At the ωB97X-D3(BJ) level, the gas-phase protolysis W(CH3O)Cl5 + CH3OH → W(CH3O)2Cl4 + HCl shows a r(W–Cl) of the reacting bond in the first reactant of 2.28 Å, a W-Cl Mayer BO (reacting bond, reactant 1) of 1.13, a first reactant's Hirshfeld charge on tungsten of 0.62 e, a length of the reacting H–O bond in the second reactant of 0.96 Å and a Mayer bond order of the second reactant's reacting hydrogen–oxygen bond of 0.98.
According to ωB97X-D3(BJ), a gas-phase intermediate on the protolysis route from W(NH$_2$)$_3$Cl$_2$ + NH$_3$ to W(NH$_2$)$_4$Cl + HCl (doublet, whose only reacting bonds are the old H-N and the new W-N, off the path) has a W–Cl distance (bond broken in the reaction) of 3.70 Å, a Mayer bond order of the W–Cl bond broken in the reaction of 0.14, a H–N distance (bond broken in the reaction) of 1.05 Å, a Mayer bond order of the H–N bond broken in the reaction of 0.88, a W–N distance (bond formed in the reaction) of 2.26 Å and a W–N Mayer BO (bond made in the reaction) of 0.49.